Calculated properties

A C atom (bonded to 2 H, C and Al; one of 3 alike) of intact adsorbed AlEt3 on OH-terminated amorphous SiO2 (4.1 OH nm⁻²) (coverage = 0.69/nm2) was studied in HSE06 ΔSCF on r2SCAN+rVV10 geometries (remark: its lab check passed, but had no case like this; one small patch, and a learned potential made the glass; the surface is metastable, as it has a lower form; at best metastable, as a reacted form is lower), where its core-level C 1s binding energy (from the vacuum level of the adsorbate-free surface, calibrated to one measured line) equals 288.43 eV.